Compound	Space group	Functional	Result
C13H7F6N5	C2/c	r2SCAN+rVV10	mean Bader basin volume (C) 8.5 Å³; mean Bader basin volume (H) 5.7 Å³; mean Bader basin volume (N) 13.1 Å³; mean Bader basin volume (F) 15.3 Å³
Sr6RhPt	P-31c	r²SCAN	mean Bader basin volume (Sr) 34.1 Å³; mean Bader basin volume (Rh) 68.4 Å³; mean Bader basin volume (Pt) 60.7 Å³